We ran HSE06 on r2SCAN geometries on an O atom (bonded to 1 Ga and 2 Zn; 3.88 Å from the defect) at an O vacancy holding one H (charge +1; as H on metal; the missing O was bonded to 1 Ga and 3 Zn; nearest metals Ga at 1.8 Å, Zn at 1.9 Å, Zn at 2.9 Å, Zn at 3.1 Å and Ga at 3.3 Å) in a-InGaZnO4 model prepared by cooling at 3 K/ps (remark: such values missed their lab check; a learned potential made the glass; includes a lasting rearrangement of the glass) and found that its electric quadrupole coupling constant C_Q of the O-17 nucleus is 3.21 MHz.